Rh(CO) adsorbed on Rh(211) was studied in rev-vdW-DF2, where its nearest-neighbor distance from adsorbate Rh to surface Rh equals 2.55 Å, its shortest C-Rh distance (adsorbate C, surface Rh) equals 2.11 Å, its intramolecular Rh–C bond length of the adsorbed species equals 2.04 Å and its intramolecular C–O bond length of the adsorbed species equals 1.19 Å.